Calculated properties

At the r2SCAN+SOC level, a neutral vacant tungsten site (site 1 of 4) in Ta$_2$W$_4$Mo (space group Cm) (28-atom cell) shows a density of states within about 0.4 eV of the Fermi energy of 0.551 states/eV per atom.
At the DFT-r2SCAN level, chlorine-site bromine in Eu$_2$H$_3$Cl (space group P$\bar{3}$m1) (1 in 4) shows a calculated maximum gap around the Fermi energy of 0.261 eV and a calculated gap between the highest occupied and lowest unoccupied levels of 0.261 eV.
Measurements on Cu3Sn (Pmmn) find a formation enthalpy of -32.8 kJ/mol (orthorhombic Cu3Ti type). At the MACE-MPA-0 (machine-learned potential) level, Cu3Ti-type Cu$_3$Sn shows an E$_{form}$ of 0.0 eV per atom.
At the MACE-MPA-0 (machine-learned potential) level, Y$_2$Fe$_3$RuAs$_2$P$_2$ (space group C2) shows an arithmetic mean of the Voigt and Reuss shear moduli of 69.50 GPa, an isotropic Young's modulus in the Voigt–Reuss–Hill (VRH) scheme of 179.2 GPa, a maximum phonon frequency at Γ (simulation cell) of 372.2 cm⁻¹, a ΔH$_{mix}$ relative to YRu$_2$AsP (I4mm) and YFe$_2$AsP (I4mm) of 11.20 meV/atom, a Hill-averaged Poisson ratio of 0.289 and a v$_L$ (polycrystal) of 5.714 km s⁻¹.
According to OFR2, tantalum-site zirconium in Ta$_4$Mo$_5$ (space group I4/mmm) (1 in 12) (remark: doubtful: it includes the strain energy of another functional's geometry) has a substitutional energy of 0.6 eV.
At the DFT-PBEsol level, V$_2$MnSn$_2$Si$_4$ (space group C2) shows a mean atomic volume of 14 Å^3/atom.
According to MACE-MPA-0 (machine-learned potential), BaMgBiH (space group P4/nmm) has a c$_{44}$ of 28.52 GPa, a Hill-averaged Poisson ratio of 0.230, a v$_L$ (polycrystal) of 3.008 km s⁻¹, a polycrystalline transverse sound velocity of 1.780 km s⁻¹ and a Θ$_D$ (elastic) of 196.4 K.
According to r2SCAN-L, the (010) surface of AgGe2As3 (space group Cc) (18.3 Å film) (remark: doubtful: it includes the strain energy of another functional's geometry) has a specific surface energy of 0.5 J/m².
According to DFT-PBEsol, lanthanum-site barium in LaPdSi (space group P2$_1$3) (25% Ba) (remark: doubtful: the average over energy may be far from the value at the Fermi level itself, and can even change the other way) has a density of states within about 0.4 eV of the Fermi energy of 0.570 states/eV per atom.
According to r2SCAN+SOC, a neutral vacant zirconium site (site 2 of 3) in ordered Hf$_{0.25}$Zr$_{0.75}$Sb$_{0.5}$As$_{0.5}$ (space group P3m1) (32-atom cell) has a density of states within about 0.4 eV of the Fermi energy of 0.426 states/eV per atom.
At the TPSS level, a SrN$_6$(010) slab (space group Fddd) (11.5 Å film) shows a conduction band minimum below the vacuum level of 1.9 eV.
At the DFT-PBEsol level, a ScTi$_2$Ga$_4$(101) slab (space group I4/mmm) (4.2 Å film) shows a calculated E$_{gap}$ of 0.0 eV.
At the r2SCAN+D3(BJ) level, a neutral vacant bromine site in Sb$_4$O$_5$Br$_2$ (space group P2$_1$/c) (44-atom cell, from the pure elements) (remark: doubtful: it includes the strain energy of another functional's geometry) shows a formation energy of 3.0 eV.
According to rev-vdW-DF2, Sr$_2$Ag (space group C2/m) has a calculated E$_{gap}$ of 0.0 eV.
According to DFT-r2SCAN, a Co$_8$Pt$_3$(100) slab (space group C2/m) (3.9 Å film) has a total magnetic moment per atom of 1.6 μ_B/atom.
According to CHGNet 0.3.0+D3(BJ) (machine-learned potential), a RbFeO$_6$I(11$\bar{2}$0) slab (space group P312) (7.5 Å film) has a specific surface energy of 0.7 J/m².
According to DFT-r2SCAN, Cd substituting for Si in Ti5Si3 (space group P63/mcm) (1 in 12) has a density of states within about 0.4 eV of the Fermi energy of 0.665 states/eV per atom.
At the DFT-HSE06 level, selenium-site iodine (4-fold site) in BaScCuSe$_3$ (space group Cmcm) (1 in 18) shows a calculated maximum gap around the Fermi energy of 1.517 eV and a calculated gap between the highest occupied and lowest unoccupied levels of 0.000 eV.
At the DFT-PBEsol level, titanium-site gallium in LiNbO3-type magnesium titanate (space group R3c) (1 in 8) shows a total spin moment per cell of 1 μ_B and a maximum local spin moment of 0.140 μ_B.
At the HISS level, a slab model of the (110) surface of CsSnS$_3$ (about 7 Å thick, with Te for the outermost S) shows a calculated E$_{gap}$ of 2.9 eV.
At the optPBE-vdW level, MgScNi (space group P$\bar{6}$2m) shows a bulk modulus B of 78 GPa.
At the SevenNet-l3i5+D3(BJ) (machine-learned potential) level, La$_2$PbI$_2$ (space group P$\bar{3}$m1) shows an arithmetic mean of the Voigt and Reuss shear moduli of 4.92 GPa, an isotropic Young's modulus in the Voigt–Reuss–Hill (VRH) scheme of 13.82 GPa, a c$_{11}$ of 27.41 GPa, a c$_{12}$ of 21.23 GPa, a c$_{13}$ of 21.77 GPa and a c$_{33}$ of 29.57 GPa.
According to DFT-HSE06, Fr$_2$Na$_3$I$_5$ (space group C2/m) has a calculated maximum gap around the Fermi energy of 4.334 eV and a calculated gap between the highest occupied and lowest unoccupied levels of 4.334 eV.
At the EV93 level, a MnAu$_2$Ag$_6$(001) slab (space group C2/m) (6.0 Å film) (remark: doubtful) shows a density of states within about 0.2 eV of the Fermi energy of 0.416 states/eV per atom and a spin polarisation in the vicinity of the Fermi level of -27.79 %.